First-principles data

- lead monotelluride (PbTe) in P6<sub>3</sub>/mmc, #194, -1.5% (0001) biaxial strain: GGA-PBE lattice strain Δd/d<sub>0</sub> of the (0001) planes 1.323 %
- GaBPAs in P3m1, -0.8% biaxial strain in the (0001) plane: r²SCAN lattice strain Δd/d<sub>0</sub> of the (0001) planes 0.226 %
- NbW<sub>2</sub>MoS<sub>8</sub> in P3m1, #156, -1% (0001) biaxial strain: PBE+D3(BJ) lattice strain Δd/d<sub>0</sub> of the (0001) planes 0.294 %
- tungsten mononitride (WN) in P6<sub>3</sub>/mmc, #194, -4.5% (0001) biaxial strain: GGA-PBEsol lattice strain Δd/d<sub>0</sub> of the (0001) planes 2.732 %
- MoReS<sub>3</sub>Se in P3m1, #156, -2% (0001) biaxial strain: PBE+D3(BJ) lattice strain Δd/d<sub>0</sub> of the (0001) planes 1.586 %
- Sc<sub>2</sub>InGaO<sub>6</sub> in R3, #146, +1.5% (0001) biaxial strain: r²SCAN lattice strain Δd/d<sub>0</sub> of the (0001) planes -1.387 %
- Li3N in P6/mmm, -0.5% biaxial strain in the (0001) plane: GGA-PBEsol lattice strain Δd/d<sub>0</sub> of the (0001) planes 0.048 %
- MoRe<sub>3</sub>S<sub>4</sub>Te<sub>4</sub> in R3m, #160, +1.5% (0001) biaxial strain: GGA-PBE lattice strain Δd/d<sub>0</sub> of the (0001) planes -1.176 %